Formula & Space group & Case & Functional & Remark & Result \\
\hline
CsC4N3 & #2 & - & r2SCAN & - & mean electronic relative permittivity 2.141; long-wavelength refractive index (mean over directions) 1.463 \\
BaAlInO4 & #173 & - & r2SCAN+D3(BJ) & - & mean electronic relative permittivity 3.193; long-wavelength refractive index (mean over directions) 1.787; birefringence (extraordinary less ordinary index) -0.047 \\
In3GaAlP5 & #8 & - & r2SCAN & - & mean electronic relative permittivity 9.089; long-wavelength refractive index (mean over directions) 3.015 \\
Na2Hg2TeSe & #12 & - & PBEsol & doubtful & mean electronic relative permittivity 8.383; long-wavelength refractive index (mean over directions) 2.895 \\
BaSn2O3 & #15 & - & r2SCAN+D3(BJ)-ATM & - & mean electronic relative permittivity 5.399; long-wavelength refractive index (mean over directions) 2.324 \\
Cs2Li2MgZnS4 & #21 & - & PBEsol & - & mean electronic relative permittivity 4.367; long-wavelength refractive index (mean over directions) 2.090 \\
Li2InGaSe4 & #82 & at 3 GPa & r2SCAN+D4 & - & mean electronic relative permittivity 5.446; long-wavelength refractive index (mean over directions) 2.334; birefringence (extraordinary less ordinary index) 0.066 \\
RbHI2 & #140 & - & r2SCAN+D3(BJ)-ATM & - & mean electronic relative permittivity 3.262; long-wavelength refractive index (mean over directions) 1.806; birefringence (extraordinary less ordinary index) -0.251 \\
Li2TlSbO4 & #121 & - & LDA & - & mean electronic relative permittivity 4.807; long-wavelength refractive index (mean over directions) 2.192; birefringence (extraordinary less ordinary index) -0.051 \\
Zn2Ge2P3Sb & #5 & on the lattice of Zn2Ge2P3As & r2SCAN & doubtful & mean electronic relative permittivity 12.05; long-wavelength refractive index (mean over directions) 3.471 \\
Mg2Cd3Se5 & Cm & - & PBEsol & doubtful & mean electronic relative permittivity 6.288; long-wavelength refractive index (mean over directions) 2.508 \\
Ca2AlGa3Te8 & Pm & - & PBEsol & doubtful & mean electronic relative permittivity 10.64; long-wavelength refractive index (mean over directions) 3.261 \\
K2CaSn2S4 & #12 & - & PBEsol & doubtful & mean electronic relative permittivity 5.807; long-wavelength refractive index (mean over directions) 2.410 \\
Zn3CdS2Se2 & #8 & - & PBEsol & doubtful & mean electronic relative permittivity 6.708; long-wavelength refractive index (mean over directions) 2.590 \\
BaSr2CaSe2S2 & #10 & - & r2SCAN & - & mean electronic relative permittivity 4.615; long-wavelength refractive index (mean over directions) 2.148 \\
CsRb3Pb4I12 & #6 & - & PBEsol & - & mean electronic relative permittivity 5.084; long-wavelength refractive index (mean over directions) 2.255 \\